| Compound | Space group | Functional | Result |
|---|---|---|---|
| TlSc(SeO4)2 | C2/m | DFT-r2SCAN | mean electron mass 1.10 electron masses |
| orthorhombic francium copper scandium fluoride (FrCuScF6) | #74 | DFT-r2SCAN | calculated least direct gap 1.22 eV; calculated band gap with spin-orbit coupling 1.14 eV |